Computed values

rhombohedral B4P2AsSb (R3m, #160), at 12 GPa / GGA-PBEsol / volume: 12.6 Å³/atom
Rb2LiIrBr6 (P-3m1), +1.2% biaxial strain in the (11-20) plane / r²SCAN / energy relative to the unstrained cell: 0.720 meV/atom / mean in-plane stress, positive in tension: 0.306 GPa
tetragonal PbZnP2 (I-42d, #122) / rev-vdW-DF2+U / theoretical band gap: 0.00 eV
monoclinic NiPt2Co (P2/m, #10), +2.4% biaxial strain in the (001) plane, other dimensions held / GGA-PBEsol / density of states within about 0.2 eV of the Fermi level: 1.322 states/eV per atom / mean Fermi velocity: 2.845 10⁵ m/s / spin polarisation near the Fermi level: -70.44 % / largest spin moment on one atom: 1.971 μB / energy relative to the unstrained cell: 26.13 meV/atom / mean in-plane stress, positive in tension: 12.36 GPa